First-principles data

compound; space group; case; theory; remark; surface energy [J/m²]
Y4PdNi; No. 15; (001) slab, 7.7 Å thick; PET-OMat-S (machine-learned potential); -; 0.92
Ti2HfMoC4; No. 12; (010) slab, 6.2 Å thick; r²SCAN+SOC; doubtful: it includes the strain energy of another functional's geometry; 3.28